Task: estimate the DFT-r2SCAN result for the (010) facet of Ti$_{5}$TaC$_{3}$ (C2/m).
Answer: r2SCAN E$_{ads}$(H$_{2}$, molecular) -0.48 eV

Q: What does DFT-r2SCAN give for the (010) facet of Mg$_{2}$SnSe$_{4}$ (Pnma)?
A: The r2SCAN E$_{ads}$(H$_{2}$, molecular) is -0.28 eV.

Q: What does DFT-r2SCAN give for the (110) surface of Sc4TiN5 (I4/mmm)?
A: The r2SCAN E$_{ads}$(H$_{2}$, molecular) is -0.08 eV.

Q: What does DFT-r2SCAN give for the (111) facet of Sc$_{2}$GaAs (Cmcm)?
A: The r2SCAN E$_{ads}$(H$_{2}$, molecular) is -0.28 eV.

Q: What does DFT-r2SCAN give for the (131) facet of Sc$_{6}$Se$_{5}$S (C2/m)?
A: The r2SCAN E$_{ads}$(H$_{2}$, molecular) is -0.16 eV.

Q: What does DFT-r2SCAN give for the (101) surface of Sr2NbO4 (I4/mmm)?
A: The r2SCAN E$_{ads}$(H$_{2}$, molecular) is -0.10 eV.

Q: What does DFT-r2SCAN give for the (01-18) surface of PrYMg6 (R-3m)?
A: The r2SCAN E$_{ads}$(H$_{2}$, molecular) is -0.25 eV.

Q: What does DFT-r2SCAN give for the (110) surface of Cd2V2O7 (C2/m)?
A: The r2SCAN E$_{ads}$(H$_{2}$, molecular) is -0.11 eV.

Task: estimate the DFT-r2SCAN result for the (001) facet of ThTi$_{2}$O$_{6}$ (C2/m).
Answer: r2SCAN E$_{ads}$(H$_{2}$, molecular) -0.14 eV

Task: estimate the DFT-r2SCAN result for the (100) surface of Sc3ZnN (Pm-3m).
Answer: r2SCAN E$_{ads}$(H$_{2}$, molecular) -0.31 eV

Task: estimate the DFT-r2SCAN result for the (0001) surface of PbSn(BO3)2 (R-3).
Answer: r2SCAN E$_{ads}$(H$_{2}$, molecular) -0.07 eV

Task: estimate the DFT-r2SCAN result for the (001) facet of LaNbO$_{4}$ (I4$_{1}$/a).
Answer: r2SCAN E$_{ads}$(H$_{2}$, molecular) -0.11 eV